DFT results

gas-phase reaction ScCp2(iBu) → ScCp2 + iBu by PBE0-D3(BJ) → reactant Sc-C distance to the leaving group 2.222 Å, cumulative Wiberg-Mayer bond order of the leaving ligand to the remaining fragment 0.69, relaxed force constant of the dissociating bond 145 N/m, Q_Bader(L), L = leaving ligand, reactant geometry -0.57 e, electronic bond dissociation energy without fragment relaxation 311 kJ/mol